Computed values

r2SCAN+rVV10 predicts that AlHMe2 adsorbed on bare TiN(100) (undissociated, 0.86 molecules/nm²) has a shortest bond from adsorbate H to surface Ti of 1.95 Å, a shortest bond from adsorbate Al to surface N of 1.92 Å, a largest change in Al-H bond length on adsorption of 0.085 Å and a largest change in Al-C bond length on adsorption of 0.037 Å.